First-principles data

Compound	Space group	Functional	ε_elec from r2SCAN
wulfenite (PbMoO4)	I41/a, #88	DFT (r2SCAN)	4.91